Computed values

## Li₂GaBO₄ (space group Pc)
r2SCAN results
total magnetic moment per atom: 0.00 μB/atom